{"formula": "clean NiAl(110)", "case": "O atom (bonded to C; one of 4 alike) of intact adsorbed W(CO)6, areal coverage of 1.08 per square nanometer", "xc": "r2SCAN on r2SCAN+rVV10 geometries", "remark": "at best metastable, as a reacted form is lower", "ground-state q_Bader(O) [e]": -1.13, "Bader charge of O with the core hole (hole charge included) [e]": -0.73, "adsorbate Bader electron gain in the core-hole state (overstates charge transfer)": 0.92, "spread of the O 1s initial-state shifts across like atoms (highest minus lowest) [eV]": 0.14}
{"formula": "hydrogenated amorphous silicon carbonitride (a-SiCN:H, 39 at.% H, Si36N22C28H54 cell)", "case": "one H2 molecule", "xc": "transition-state theory on PBE0-D3(BJ) on r2SCAN+rVV10 geometries", "remark": "not checked against measurements; the glass is a bond-switching model; uncertain by an order of magnitude or more; a real film may be far more permeable; in some cells what the saddle joins is unconfirmed, or the top is approximate, as no saddle converged", "log10 of the permeation coefficient in mol/(m·s·Pa) (low-pressure limit, 25 °C, median of 5 cells)": -14.9, "log10 of the permeation coefficient in mol/(m·s·Pa) (low-pressure limit, 200 °C, median of 5 cells)": -14.1, "log10 of the permeation coefficient in mol/(m·s·Pa) (low-pressure limit, 400 °C, median of 5 cells)": -13.6}
{"formula": "low-cristobalite SiO2 (101) facet terminated by single silanols at 4.9/nm²", "case": "N atom (in C4H13N2OSn; bonded to 2 C and Sn; one of 2 alike) of the adsorbed product of the step O-Sn(NMe2)3* + H2O → O-Sn(NMe2)2(OH)* + HNMe2 (earlier: Sn(NMe2)4 binds at O-H and loses NMe2 as HNMe2), areal coverage of 0.61 per square nanometer", "xc": "HSE06 ΔSCF on r2SCAN+rVV10 geometries", "remark": "not checked against measurements; the product may have lower forms", "N 1s XPS peak shift in binding energy, referenced to the N site bonded to 2 C and Sn in the gas-phase TDMASn precursor [eV]": 0.83}
{"formula": "hydroxylated wurtzite ZnO(0001) (5.6 bridging OH/nm²) following adsorption of 1.8 HCl/nm²", "case": "reaction HCl(g) → HCl(surface, split or whole), periodic surface cell, 1.08 nm² in area", "xc": "r2SCAN+rVV10", "remark": "not checked against measurements; a rebuilt layer, which a real surface needn't reach; the polar slab has an unscreened field", "avg. reaction energy, zero to current coverage [eV]": -2.40, "interval-averaged reaction energy (coverage from 0.9/nm² to the current coverage) [eV]": -2.38}
{"formula": "TaSi2", "sg": "P6_222, no. 180", "case": "Mn substitutional on Ta (MnTa)", "xc": "optB86b-vdW on r2SCAN geometries", "remark": "not checked against measurements", "solution energy of Mn relative to bulk Mn and bulk Ta [eV]": 1.29}
{"formula": "NiTaB2", "sg": "Pnma, no. 62", "case": "geometry optimized at the r²SCAN level, axis convention b < a < c", "xc": "r2SCAN + Boltzmann transport with a constant mean free path", "remark": "not checked against measurements", "orbital magnetoresistance with the field perpendicular to the current (three-axis average, field × mean free path = 100 T nm) [%]": 1.9, "orbital magnetoresistance with the field perpendicular to the current (three-axis average, field × mean free path = 1000 T nm) [%]": 37, "orbital magnetoresistance with field parallel to current (average of three axes, B times mean free path = 100 T nm) [%]": 0.68, "orbital magnetoresistance with field parallel to current (average of three axes, B times mean free path = 1000 T nm) [%]": 14}
{"formula": "interstitial H in amorphous InGaZnO4 of low density (5.24 g/cm³)", "case": "168-atom sample no. 7", "xc": "HSE06 (relaxed in HSE06)", "remark": "a learned potential made the glass; not checked against measurements; the RPA puts such levels lower in energy", "(+1/-1) transition level below the conduction band minimum (most stable site for each charge state, hydride only for charge -1) [eV]": -0.58, "energy separation EC − ET for the +1/-1 transition between the lowest-energy sites of the two charge states [eV]": -0.05}
{"formula": "a single Cu adatom on one layer of pseudomorphic Ir on Rh(111)", "xc": "DFT (PBEsol)", "remark": "the added element's arrangement is assumed", "shortest distance to an Ir atom at the most stable adsorption site [angstrom]": 2.48, "elevation above the unadsorbed surface's outermost atom at the energetically lowest site [angstrom]": 1.94, "Bader charge in the ground-state adsorption site [e]": 0.28, "size of the adatom's Hirshfeld spin moment at its lowest-energy binding site [Bohr magnetons]": 0.00, "relative energy of the hcp site with respect to the fcc site [eV]": 0.022}